First-principles data

r²SCAN gives a complex of a vacant zinc site and aluminum at the zinc position in ZnGaInO$_{4}$ (space group P2/m) (ordered cation sublattice, most stable configuration taken separately for each charge state) (remark: not checked against measurements) a charge-state -1 relaxation volume, Fermi level pinned to the valence band edge of -7.5 Å^3, an Ω$_{rel}$ for q = -1 with E$_{F}$ at the conduction-band minimum of -10.7 Å^3, a strain derivative of the defect formation energy, dE_f/dε, for biaxial tension in the (001) plane, q = -1, E$_{F}$ at the VBM of 3 meV/% and a dE_f/dε (uniaxial stress ∥ [100], tensile ε > 0, q = -1, E$_{F}$ = E$_{VBM}$) of 10 meV/%.
LAK on r2SCAN geometries gives an O atom (bonded to 3 In and 1 Ga at 1.99 to 2.24 Å) in amorphous In-Ga-Zn oxide (In:Ga:Zn = 10:1:1) (defect-free, quenched sample 3) (remark: such values missed their lab check; a learned potential made the glass) an electric quadrupole coupling constant C_Q of the O-17 nucleus of 1.75 MHz.
vdW-DF2 gives (3-aminopropyl)triethoxysilane adsorbed on Mo(110), with half a layer of O in threefold hollows (2×1) (molecular adsorption, coverage 0.55 nm⁻²) (remark: not checked against measurements) an adsorption energy (negative if bound) of -1.73 eV.
RPBE//r2SCAN+rVV10 predicts that the reaction O-Zr(C5H5)(NMe2)2* → O-Zr(C5H5)(NMeCH2)* + HNMe2 (hydrogen transfer between ligands; following O-H* + ZrCp(NMe2)3 → O-Zr(C5H5)(NMe2)2* + HNMe2; the grafted Zr is bonded to two O of the surface) on hydroxylated monoclinic-phase ZrO$_{2}$ (-111), bridging OH site density 4.5 per nm² (1.33 nm² simulation cell) (remark: not checked against measurements) has an activation energy E$_{a}$ of 1.96 eV, a reverse reaction barrier relative to the adsorbed product state of 0.43 eV and an overall reaction barrier, maximum energy rise from any state to a subsequent state, including product desorption of 1.96 eV.
r2SCAN ΔSCF on r2SCAN+rVV10 geometries gives an aminated monoclinic HfO$_{2}$(001) slab with 3.8 NH$_{2}$ and 3.8 OH per nm², both in bridge sites (remark: its lab check passed, but had no case like this; the surface is metastable, as it has a lower form; its calibration, in a metal, may not carry over) a Hf 4f7/2 core ionization energy at an interior site around 5 Å deep (from the vacuum level, calibrated to one experimental peak) of 20.80 eV.
RPBE//rev-vdW-DF2 gives CH$_{3}$C(CH$_{3}$)NC adsorbed on the Ni/Si termination of NiSi(111) (remark: the same calculation in rev-vdW-DF2 missed its lab check) a formation energy w.r.t. CH$_{4}$(g) + NH$_{3}$(g) + H$_{2}$(g) of 5.23 eV.
r2SCAN+rVV10 predicts that the reaction Ru(tmm)(CO)3 → C7H5O3Ru* + H* (by C-H scission; Ru(tmm)(CO)3 = tricarbonyl(trimethylenemethane)ruthenium) at a full inhibitor layer of iodoethane (bound by EtI → C2H4* + I* + ½ H2; 2.5 per nm²) on bare Ru(0001) slab (1.57 nm² periodic slab model) (remark: an unconfirmed saddle) has a C–H distance of the forming or breaking bond in the activated complex of 1.48 angstrom, a H–Ru distance of the forming or breaking bond in the activated complex of 1.65 angstrom and a C–Ru distance of the forming or breaking bond in the activated complex of 2.09 angstrom.
transition-state theory on rev-vdW-DF2//r2SCAN+rVV10 predicts that the reaction O-H* + Si2Cl6 → O-Si(SiCl3)Cl2* + HCl on methylated a-SiO$_{2}$ representing SiOCH, with surface densities of 2.8 nm⁻² for Si-CH$_{3}$ and 1.4 nm⁻² for OH (A = 1.45 nm², P = 10 Pa) (remark: this method missed its lab check on sticking probabilities; one patch of a glass that a learned potential made; the slab may have a lower form) has a log10 of the net rate per site in s⁻¹ at 150 °C, ignoring competing reactions of -6.3, a log10 of the net rate per site in s⁻¹ at 250 °C, ignoring competing reactions of -5.5, a log10 of the net rate per site in s⁻¹ at 350 °C, ignoring competing reactions of -4.9 and a log10 of the net rate per site in s⁻¹ at 450 °C, ignoring competing reactions of -4.5.
r2SCAN+rVV10//rev-vdW-DF2 gives CH$_{3}$CHCHC adspecies on the Si termination of tetragonal WSi$_{2}$(112) (remark: the same calculation in rev-vdW-DF2 missed its lab check) a formation energy with CH$_{4}$(g) and H$_{2}$(g) as reference states of 3.38 eV.
ωB97M-V//ωB97X-D3(BJ) gives gas-phase SiH$_{3}$⁺ formation via e⁻ + CH$_{2}$(SiH$_{3}$)$_{2}$ → CH$_{2}$SiH$_{3}$ + SiH$_{3}$⁺ + 2e⁻ (parent molecule: 1,3-disilapropane) (remark: not checked against measurements) a thermodynamic threshold energy at 0 K of 11.75 eV.
HSE predicts that oxygen vacancy near the interface of silicon (001) with Al$_{2}$O$_{3}$ (amorphous Al$_{2}$O$_{3}$ side, 6.7 Å from Si/Al$_{2}$O$_{3}$ interface 1 at the upper Si(001) face, site coordinated to 3 Al) (remark: one site in one model; a metastable level; includes a wider rearrangement of the stack; not converged with the cell's size; this method missed its lab check) has a trap energy E$_{T}$ − E$_{V}$ for the +1/0 transition, referenced to the Si valence band of 0.44 eV, a (+1/0) charge transition level below the CBM of Si of 0.69 eV, a defect level (+1/0) above E$_{V}$ of a-Al$_{2}$O$_{3}$ of 3.16 eV and an E$_{c}$ − E(+1/0), amorphous Al$_{2}$O$_{3}$ of 2.28 eV.
r2SCAN-D4//PBE0-D3(BJ) predicts that the gas-phase reaction GeMe3(StBu) → GeMe3(SH) + Me2C=CH2 (remark: not checked against measurements) has an enthalpy of activation, ΔH‡, at T = 298 K for one step of 204.1 kJ/mol.
r²SCAN gives interstitial N in diamond cubic Si (space group Fd-3m) a closest nitrogen–silicon distance, charge state 0 of 1.72 angstrom and a closest nitrogen–silicon distance, charge state -1 of 1.67 angstrom.
r²SCAN gives interstitial N in α-Al2O3 (space group R-3c) (in its lowest form at each charge) (remark: not checked against measurements) a charge-state -1 relaxation volume, Fermi level pinned to the valence band edge of 9.8 Å^3, an Ω$_{rel}$ for q = -1 with E$_{F}$ at the conduction-band minimum of 1.8 Å^3, a strain derivative of the defect formation energy, dE_f/dε, for biaxial tension in the (001) plane, q = -1, E$_{F}$ at the VBM of -336 meV/%, a minimum ∂E$_{form}$/∂ε over orientations, uniaxial tension along [100] with lateral relaxation, charge state -1, Fermi level at E$_{v}$ of -169 meV/% and a max. dE_f/dε over orientations (uniaxial stress ∥ [100], tensile ε > 0, q = -1, E$_{F}$ = E$_{VBM}$) of -78 meV/%.
transition-state theory on HSE06-D3(BJ)//r2SCAN+rVV10 predicts that the reaction O-H* + Hf(NEtMe)4 → O-Hf(NEtMe)3* + HNEtMe (Hf(NEtMe)4 = tetrakis(ethylmethylamido)hafnium) on beta-Si$_{3}$N$_{4}$ (0001) with 6.0 OH and 6.0 NH groups per nm² (A = 1.50 nm², P = 10 Pa) (remark: r2SCAN+rVV10 missed its lab check on sticking probabilities; an upper limit; no saddle was found; the slab has a lower form) has a log10 of the net rate per site in s⁻¹ at 150 °C, ignoring competing reactions of 4.1, a log10 of the net rate per site in s⁻¹ at 250 °C, ignoring competing reactions of 4.1, a log10 of the net rate per site in s⁻¹ at 350 °C, ignoring competing reactions of 4.0 and a log10 of the net rate per site in s⁻¹ at 450 °C, ignoring competing reactions of 4.0.
r²SCAN gives an interstitial manganese atom in ordered Hf$_{0.5}$Zr$_{0.5}$O$_{2}$ (space group Pc) (ordered alloy, lowest-energy configuration along the migration path) (remark: a rival form or path lies close; the supercell may bias an open shell's anisotropy; not checked against measurements) a lowest eigenvalue of the elastic dipole tensor in charge state 0 (positive for lattice expansion) of 9.9 eV, a middle principal value of the elastic dipole tensor P$_{ij}$ at q = 0 (positive = expands the crystal) of 12.1 eV and an elastic dipole tensor, max. principal value (q = 0, > 0 for expansion) of 18.1 eV.
CCSD(T)//ωB97X-D3(BJ) predicts that gaseous AsO2I (name: iododioxoarsenic) (remark: not checked against measurements; probably a little low, as the bonds to iodine come out too short) has a vertical first electron affinity of 1.53 eV and a VDE (anion) of 3.63 eV.
B2GP-PLYP-D3(BJ)//ωB97X-D3(BJ) gives gaseous SiF3Br (name: bromotrifluorosilane) a vertical ionization potential of 12.08 eV and an adiabatic IE of 11.49 eV.
r2SCAN+rVV10 predicts that the tetragonal polymorph of ZrO$_{2}$ (P42/nmc) with germanium replacing 3.12% of the host cations (stress-free, Zr$_{31}$GeO$_{64}$ SQS supercell, one configuration) has a mass density of 6.083 g/cm^3 and an effective IR-active phonon frequency of 226 cm^-1.
ωB97M-V/SMD//B3LYP-D4 predicts that the third transition state in the aqueous cleavage of the W-O bond of WO2(OH)-OWO2OH (a cluster model of WO3) by HO2⁻ (keeping its O-O bond) (3 further explicit waters, etchant at 1 mol/L, a path on which the metal first binds the new group; at this point: W-O breaks) has a WBI of the W–O bond to the leaving group of 0.05, an IAO atomic charge at the W centre of 2.07 e and a leaving O atom charge (IAO) of -0.83 e.
ωB97M-V//ωB97X-D3(BJ) gives the appearance of F⁺ from gaseous AsFBr₂ under electron impact (co-products: AsBr₂ + 2 e⁻) (remark: not checked against measurements) a thermodynamic threshold energy at 0 K of 21.84 eV.
RPBE//rev-vdW-DF2 gives adsorbed CCHCC(C)O on Ir(211) (remark: the same calculation in rev-vdW-DF2 missed its lab check) a formation energy w.r.t. CH$_{4}$(g) + H$_{2}$O(g) + H$_{2}$(g) of 8.02 eV.
ωB97M-V//ωB97X-D3(BJ) gives the dissociation of gaseous AsO$_{2}$H⁺ into As(O)H and O⁺ (remark: not checked against measurements) a 0 K dissociation energy of 5.90 eV.
ωB97M-V//ωB97X-D3(BJ) gives the gas-phase dissociative electron attachment e⁻ + ZnMe(dmp) → ZnMe⁻ + dmp (dmp: 3-dimethylaminopropyl) (remark: not checked against measurements) a thermodynamic threshold energy at 0 K of 2.53 eV.